First-principles data

| crystal | symmetry | theory | remark | ΔH_mix relative to Cs4Sb3P3 (Cm) and Cs4Sb3As3 (Cm) [meV per atom] |
|---|---|---|---|---|
| As1 Cs4 P2 Sb3 | Cm, no. 8 | DFT (LDA) | doubtful: it includes the strain energy of another functional's geometry | 19.71 |